First-principles data

ωB97X-D3(BJ) gives the reactant complex of the gas-phase ligand exchange Al(CH3CH(CH3)O)(CH3)2 + Zn(C2H5)2 → Al(CH3CH(CH3)O)(C2H5)(CH3) + Zn(C2H5)(CH3) (singlet) an Al-C bond length (bond that breaks during the reaction) of 1.97 angstrom, an Al–C Mayer BO (bond cleaved in the reaction) of 1.11, a Zn-C bond length (bond that breaks during the reaction) of 2.18 angstrom, a Zn–C Mayer BO (bond cleaved in the reaction) of 0.50, an Al-C internuclear distance for the bond formed in going from reactants to products of 2.14 angstrom and a Mayer bond order for the aluminum–carbon bond established in the course of the reaction of 0.57.
ωB97X-D3(BJ) predicts that gaseous AlMeEt⁻ (singlet, anion of: ethyl(methyl)aluminium) has a centre-to-ligand Al–C distance of 2.050 angstrom and a C–Al–C interatomic angle of 97 °.
ωB97X-D3(BJ) gives the TS for the homogeneous vapor-phase exchange of ligands that converts SiCl(CH3)3 and AlH3 into SiHCl(CH3)2 and AlH2(CH3) (singlet PES) a r(Al–C) for the bond being formed of 2.03 angstrom and a Mayer bond order of the developing aluminum–carbon bond of 0.73.
ωB97X-D3(BJ) gives the reactant complex of the gas-phase ligand exchange Ir(MeCp)(chd) + AlH3 → IrH(chd) + AlH2(MeCp) (singlet; chd: 1,3-cyclohexadiene) an Al-C internuclear distance for the bond formed in going from reactants to products of 2.84 angstrom and a Mayer bond order for the aluminum–carbon bond established in the course of the reaction of 0.15.